LDA on r²SCAN+rVV10 geometries run on a free-standing (011) film of 7 cation layers cut from polar orthorhombic (Pca21) HfO2, polar axis c, bare (remark: not checked against measurements; it may have no barrier to the lower form; only metastable) finished: vacuum level at the polarization's positive face minus that at its negative face = -1.86 eV
rev-vdW-DF2 run on reaction 1/2 [NiCl2]2(g) + 5/2 SiH3N(CH3)2(g) → NiSi2(s) + 1/2 SiCl4(g) + 5/2 HN(CH3)2(g) + 5/2 H2(g) (remark: this method missed its lab check, putting depositions too far uphill) finished: electronic reaction energy = -3.23 eV, reaction free energy with each gas at 1 bar (200 °C) = -4.20 eV, reaction free energy with each gas at 1 bar (300 °C) = -4.41 eV, reaction free energy with each gas at 1 bar (400 °C) = -4.63 eV
optB88-vdW//rev-vdW-DF2 run on elementary step Mo(NH2)I* → Mo(NH)I* + H* on β-Mo2N(001) (Mo/N termination) (remark: the same calculation in rev-vdW-DF2 missed its lab check; the program warned about an electronic state) finished: activation barrier from the adsorbed reactant = 1.30 eV
PBEsol ΔSCF on HSE06 geometries run on SiO2-covered 4H-SiC(1-100), C atom (bonded to 1 O at 1.53 Å and 3 Si at 1.89 to 1.92 Å; 2.2 Å from the defect's centre; 1.1 Å into the 4H-SiC from the interface) at interstitial H (charge +1; 0.5 Å into the amorphous SiO2 from the interface) in a stack (remark: atoms' shifts narrowly missed their lab check; one small model of the interface) finished: core-level C 1s binding-energy shift (relative to the same atom without the defect) = 1.08 eV, initial-state part of the C 1s shift (relative to the same atom without the defect) = 1.09 eV, final-state (screening) part of the C 1s shift (relative to the same atom without the defect) = -0.01 eV
RPBE//r²SCAN+rVV10 run on amorphous SiO2 with 1.4 free OH per nm², etch step (*O)3Si(OH) + HF(g) → (*O)2SiF(OH) + *OH (HF breaking the Si-O back bond, with a neighbouring group of the surface as the proton's relay), at the Si that starts bonded to O at 1.62, O at 1.63, O at 1.65 and O at 1.66 Å, whose 1.63 Å bond breaks, 1.45 nm² cell (remark: r2SCAN+rVV10 missed its lab check on barriers; one patch of a glass that a learned potential made; one site of one small amorphous model; other bonds change too; the surface is metastable, as it has a lower form) finished: activation barrier (from the adsorbed state) = 1.62 eV, transition-state energy (relative to the separated reactants) = 1.56 eV, reverse barrier = 2.30 eV
HSE06-D3(BJ)//r²SCAN+rVV10 run on amorphous Al2O3 with 7.2 OH per nm², tetrakis(dimethylamido)hafnium adsorbed on a full inhibitor layer of (dimethylamino)trimethylsilane (bound by SiMe3(NMe2) + H* → SiC3H9* + C2H7N; 2.7 per nm²), less one molecule per cell,, 1.11 nm² cell (remark: not checked against measurements; one patch of a glass that a learned potential made; the slab has a lower form) finished: molecular adsorption energy (negative if bound) = -1.14 eV
ωB97M(2)//PBE0-D3(BJ) run on gas-phase reaction SiMe2(NMe2)2 + HF → SiMeF(NMe2)2 + CH4 finished: reaction enthalpy at 298 K = -165.4 kJ/mol
B2GP-PLYP-D3(BJ)//ωB97X-D3(BJ) run on dissociative electron ionisation of an isolated TeH(SH) molecule giving neutral Te(SH), H⁺ and 2 outgoing electrons (remark: not checked against measurements) finished: thermochemical threshold energy at 0 K = 16.05 eV